Calculated properties

Task: estimate the derived from AMSET without the carriers' screening of phonons (r2SCAN's bands fitted to HSE06's, with spin-orbit coupling), and from the phonons' Boltzmann equation (r2SCAN) result for ZnMgTeSe (Pca21) (temperature: 900, bands: hse06, carriers: electrons, doping: 19).
Answer: peak n-type ZT at 900 K with the lattice thermal conductivity scaled from 300 K 0.163

Task: estimate the derived from AMSET without the carriers' screening of phonons (r2SCAN's bands fitted to HSE06's, with spin-orbit coupling), and from the phonons' Boltzmann equation (r2SCAN) result for BeCdS2 (I-42d).
Answer: peak n-type ZT at 900 K with the lattice thermal conductivity scaled from 300 K 0.118